## CaRh₃GaSn [#187]
r²SCAN results
Im ε_inter at ħω = 0.5 eV: 30
Im ε_inter at ħω = 0.75 eV: 46
Im ε_inter at ħω = 1 eV: 31
Im ε_inter at ħω = 1.25 eV: 23
Im ε_inter at ħω = 1.5 eV: 21
Im ε_inter at ħω = 2 eV: 17

## VCoNiIr [#47]
r²SCAN results
Im ε_inter at ħω = 3 eV: 25
Im ε_inter at ħω = 5 eV: 6.9

## Nb₃Mn [#225]
r²SCAN results
Im ε_inter at ħω = 0.5 eV: 86
Im ε_inter at ħω = 0.75 eV: 76
Im ε_inter at ħω = 1 eV: 68
Im ε_inter at ħω = 1.25 eV: 53
Im ε_inter at ħω = 1.5 eV: 42
Im ε_inter at ħω = 2 eV: 35

## Zr2Ni3CuIn2 [P3m1]
r²SCAN results
Im ε_inter at ħω = 3 eV: 18
Im ε_inter at ħω = 5 eV: 8.7

## YMg₄Pd₁₅ [#123]
r²SCAN results
Im ε_inter at ħω = 3 eV: 12
Im ε_inter at ħω = 5 eV: 5.9

## YIrZn [#189]
r²SCAN results
Im ε_inter at ħω = 3 eV: 15
Im ε_inter at ħω = 5 eV: 6.6

## Y₂NiPt₄Ga₃ [#115]
r²SCAN results
Im ε_inter at ħω = 3 eV: 7.9
Im ε_inter at ħω = 5 eV: 7.7

## Y₂ScHfAs₄ [#10]
r²SCAN results
Im ε_inter at ħω = 3 eV: 11
Im ε_inter at ħω = 5 eV: 10

## Y₃Ni₃Ga₈ [#12]
r²SCAN results
Im ε_inter at ħω = 3 eV: 17
Im ε_inter at ħω = 5 eV: 9.0

## CrFe4Pd [F-43m]
r²SCAN results
Im ε_inter at ħω = 0.5 eV: 21
Im ε_inter at ħω = 0.75 eV: 62
Im ε_inter at ħω = 1 eV: 59
Im ε_inter at ħω = 1.25 eV: 45
Im ε_inter at ħω = 1.5 eV: 34
Im ε_inter at ħω = 2 eV: 22

## NiAl₈ [#139]
r²SCAN results
Im ε_inter at ħω = 0.5 eV: 164
Im ε_inter at ħω = 0.75 eV: 71
Im ε_inter at ħω = 1 eV: 81
Im ε_inter at ħω = 1.25 eV: 46
Im ε_inter at ħω = 1.5 eV: 35
Im ε_inter at ħω = 2 eV: 26

## Zr₂V₃Ru [#194]
r²SCAN results
Im ε_inter at ħω = 0.5 eV: 70
Im ε_inter at ħω = 0.75 eV: 65
Im ε_inter at ħω = 1 eV: 59
Im ε_inter at ħω = 1.25 eV: 50
Im ε_inter at ħω = 1.5 eV: 48
Im ε_inter at ħω = 2 eV: 27

## Ta₃Ru₄Zn [#123]
r²SCAN results
Im ε_inter at ħω = 3 eV: 27
Im ε_inter at ħω = 5 eV: 16

## ScIrGa [#189]
r²SCAN results
Im ε_inter at ħω = 3 eV: 16
Im ε_inter at ħω = 5 eV: 9.5

## YNiAl [Pnma]
r²SCAN results
Im ε_inter at ħω = 3 eV: 11
Im ε_inter at ħω = 5 eV: 6.4

## BaZn3Ga2 [C2/m]
r²SCAN results
Im ε_inter at ħω = 0.5 eV: 50
Im ε_inter at ħω = 0.75 eV: 44
Im ε_inter at ħω = 1 eV: 35
Im ε_inter at ħω = 1.25 eV: 31
Im ε_inter at ħω = 1.5 eV: 30
Im ε_inter at ħω = 2 eV: 33